DFT results

CsRbOsO4 in C2, monoclinic was studied in DFT (LDA), where its average electron effective mass equals 2.55 m₀.